CaBeAsH in P3m1 (on the lattice of CaBePH) was studied in SevenNet-0 (machine-learned potential), where its G$_{Hill}$ equals 39.50 GPa, its polycrystalline Young's modulus (Hill) equals 101.4 GPa, its C11 equals 144.8 GPa, its C12 equals 55.79 GPa, its C13 equals 47.68 GPa and its C33 equals 115.5 GPa.
the hafnium zirconium tantalum oxide HfZrTaO$_{6}$ in Cmcm was studied in DFT (r2SCAN), where its density of electronic states g(E) within roughly 0.4 eV on either side of the Fermi level equals 0.540 states/eV per atom and its total energy with respect to the I4mm-ordered phase equals 9.048 meV per atom.
intermetallic Ni$_{3}$In in P6$_{3}$/mmc (+4.5% equibiaxial strain in (0001)) was studied in hybrid DFT (HSE06), where its total magnetic moment per atom equals 0.46 μ_B/atom.
the rubidium aluminum fluoride Rb$_{3}$AlF$_{6}$ in I4/m was studied in hybrid DFT (HSE06), where its formation energy equals -3.27 eV per atom.
the lanthanum indium chloride LaInCl$_{6}$ in C2/c was studied in rev-vdW-DF2, where its ⟨d⟩ from the La site to its 6 NNs equals 2.791 Å.
intermetallic Al$_{5}$WCo$_{4}$ in P4/mmm was studied in PET-OMat-S (machine-learned potential), where its compression modulus equals 182 GPa.
C18H16S2 in P21/c (at 3 GPa) was studied in HSE06+D3(BJ) (remark: doubtful: the cell isn't fully relaxed), where its calculated lowest direct bandgap equals 3.350 eV and its hole conductivity effective mass (directional harmonic mean) equals 2.608 m_e.
the vanadium cobalt iridium silicide V$_{2}$CoIrSi$_{2}$ in P$\bar{4}$m2 was studied in SevenNet-0 (machine-learned potential), where its formation energy equals -0.42 eV per atom.
Within DFT (r2SCAN), InGaAsSb in P4/mmm (at 1 gigapascals) is found to have a dilatation ΔV/V of -1.449 %.
Within r2SCAN+SOC, Y$_{4}$AsSb$_{2}$Se in P2/m is found to have an average volume per atom of 27.0 Å³/atom.
Fe8Al2Si in C2/m (no spin) was studied in DFT-PBEsol, where its density of electronic states g(E) within roughly 0.4 eV on either side of the Fermi level equals 1.574 states/eV per atom and its energy relative to the ferromagnetically initialized state equals 161.8 meV per Fe atom.
Within PET-OMat-S (machine-learned potential), intermetallic HfTiCoIn in P4mm is found to have a compression modulus of 114 GPa.